TiRuAl2 (space group Fm-3m), at 4.5 GPa; DFT-PBEsol; computed E_gap 0.0 eV